Computed values

Ga-site vacancy close to the Al2SiO5/GaN(0001) interface, GaN (0001) Ga-face against Al2SiO5, interface 1, 6.1 Å into GaN, site bonded to 4 N
functional: r²SCAN
remark: one site in one model; a metastable level in HSE06; a broken-symmetry spin state; the same calculation in HSE06 missed its lab check
trap energy E_T − E_V for the +1/0 transition, with respect to the GaN valence band: 0.05 eV

an O vacancy with added H near the interface of SiO2 on the polar faces of GaN, 2.5 Å into the amorphous SiO2 from interface 1, the Ga face, (0001), of GaN against SiO2
functional: r²SCAN
remark: one site in one model; a metastable level in HSE06; the passivant doesn't stay bonded at the defect; the same calculation in HSE06 missed its lab check
trap energy E_T − E_V for the 0/-1 transition, with respect to the GaN valence band: 1.56 eV

a Si dangling bond (backed by three N) with added SH near the interface of Si3N4 on the polar faces of GaN, 5.1 Å into the amorphous Si3N4 from interface 2, the N face, (000-1), of GaN against Si3N4
functional: r²SCAN
remark: one site in one model; a metastable level in HSE06; a lower structure may be missing; the passivant also bonds to other atoms; its rebonding leaves an atom further out short of a bond; the defect moves or rebonds away from this site; the carrier is trapped on other atoms nearby; its depth differs with its charge; the same calculation in HSE06 missed its lab check
trap energy E_T − E_V for the +2/+1 transition, with respect to the GaN valence band: 1.97 eV

C on N's site near the interface of pseudomorphic Al0.25Ga0.75N on GaN(0001), 4.2 Å into the GaN from interface 1, the Ga face, (0001), of GaN against Al0.25Ga0.75N
functional: TASK
remark: one site in one model; one charge is only metastable; the same calculation in HSE06 missed its lab check
trap energy E_T − E_V for the +1/0 transition, with respect to the GaN valence band: -0.11 eV